First-principles data

The complex formed by a Ta dopant on a Zr site and an Y dopant on a Zr site (Ta_{Zr}–Y_{Zr}) in monoclinic zirconium oxide (charge +1, spin 1/2, about C1 symmetry, nucleus: O with 3 Zr at 2.07 to 2.18 Å, 2.68 Å from the atom with the most spin) was studied in HSE06, where its isotropic hyperfine parameter a for ¹⁷O equals -9.87 MHz, its ¹⁷O dipolar hyperfine coupling T (A∥ = a_iso + 2T) equals -10.4 MHz, its ¹⁷O quadrupolar coupling constant CQ equals 0.93 MHz, its electric field gradient asymmetry parameter equals 0.84, its local spin population from Voronoi analysis equals 0.060 electrons and its s-projected spin magnetization within the atom's PAW sphere equals 0.002 electrons.
Within DD-PBE0 on HSE06 geometries, the complex formed by an Al vacancy and a H interstitial defect (V_{Al}–H_{i}) in θ-aluminium oxide (charge +1, spin 3/2, on the Al site with 4 O at a mean 1.77 Å, about Cs symmetry, nucleus: O with 2 Al at 1.91 Å, with the most spin) is found to have an isotropic hyperfine parameter a for ¹⁷O of -17.3 MHz, a ¹⁷O dipolar hyperfine coupling T (A∥ = a_iso + 2T) of -45.0 MHz, a ¹⁷O quadrupolar coupling constant CQ of -15.9 MHz and a local spin population from Voronoi analysis of 0.931 electrons.
The complex formed by a Si dopant on a Hf site and a N interstitial defect (Si_{Hf}–N_{i}) in monoclinic hafnium dioxide (space group P2_1/c) (charge +2, spin 1/2, about C1 symmetry, nucleus: O with 1 N at 1.32 Å and 3 Hf at 2.26 to 2.74 Å, 1.32 Å from the atom with the most spin) was studied in HSE06, where its isotropic hyperfine parameter a for ¹⁷O equals -15.6 MHz, its ¹⁷O dipolar hyperfine coupling T (A∥ = a_iso + 2T) equals -23.6 MHz, its ¹⁷O quadrupolar coupling constant CQ equals -13.3 MHz, its electric field gradient asymmetry parameter equals 0.30, its local spin population from Voronoi analysis equals 0.125 electrons and its s-projected spin magnetization within the atom's PAW sphere equals 0.002 electrons.
The complex formed by a La dopant on a Zr site and a Ti dopant on a Hf site (La_{Zr}–Ti_{Hf}) in ordered Hf0.5Zr0.5O2 (space group Pc) (polar orthorhombic phase, Hf and Zr in alternate (001) planes, charge 0, spin 1/2, about C1 symmetry, nucleus: O with 1 O at 2.13 Å, 1 Hf at 2.14 Å, 2 Zr at 2.17 to 2.22 Å and 1 Ti at 2.59 Å, with the most spin) was studied in HSE06 (remark: a lower, rearranged state exists), where its isotropic hyperfine parameter a for ¹⁷O equals -68.1 MHz, its ¹⁷O dipolar hyperfine coupling T (A∥ = a_iso + 2T) equals -86.6 MHz, its ¹⁷O quadrupolar coupling constant CQ equals -8.40 MHz, its electric field gradient asymmetry parameter equals 0.16, its local spin population from Voronoi analysis equals 0.533 electrons and its s-projected spin magnetization within the atom's PAW sphere equals 0.012 electrons.